Computed values

Pd6Ga6AlCd2 [R-3] / MACE-MPA-0 (machine-learned potential) / bulk modulus B 92 GPa